Simulation summary

Calculations on the reaction Si-O + HCl → Si-Cl + H-O of one molecule with one Si-O bond in amorphous SiO2 (at one 1.62 Å bond picked for a low transition state, with the attacked Si bonded to 4 O, and the leaving O to 2 Si at an angle of 128° to the bond) with r²SCAN+rVV10 (remark: not checked against measurements; a learned potential made the glass) yield a reactant complex energy with respect to the isolated molecule and the empty glass of -0.34 eV.
Calculations on the reaction Si-O + HCl → Si-Cl + H-O of one molecule with one Si-O bond in Si42C10O64 model of amorphous silicon oxycarbide containing 9 at.% carbon and no hydrogen (one representative site, d(Si–O) = 1.63 Å, ∠Si–O–Si = 134°, attacked Si bound to 4 O, leaving O to 2 Si) with rev-vdW-DF2 on r²SCAN+rVV10 geometries (remark: not checked against measurements; the glass is a bond-switching model) yield a reactant complex energy with respect to the isolated molecule and the empty glass of 1.02 eV.